First-principles data

## monoclinic ordered Hf0.5Zr0.5Br2Cl2 (space group No. 3)
PW91 results
remark: doubtful: it includes the strain energy of another functional's geometry
mixing enthalpy with respect to P2 HfZrCl8 and P2 HfZrBr8: -1.681 meV per atom

## HfZrBr7Cl (space group P1)
PBE+D3(BJ) results
mixing enthalpy with respect to P2 HfZrCl8 and P2 HfZrBr8: 1.186 meV per atom

## HfZrBr6Cl2 (space group P1)
PBE+D3(BJ) results
mixing enthalpy with respect to P2 HfZrCl8 and P2 HfZrBr8: 1.251 meV per atom

## HfZrBr2Cl6 (space group P1)
PW91 results
remark: doubtful: it includes the strain energy of another functional's geometry
mixing enthalpy with respect to P2 HfZrCl8 and P2 HfZrBr8: -0.311 meV per atom